Calculated properties

gaseous RuOCl2(CO)2
functional: PW6B95-D3(BJ)//ωB97X-D3(BJ)
remark: spin-contaminated; a ground state's spin is unsure
triplet energy relative to the singlet state: -0.3 kJ mol⁻¹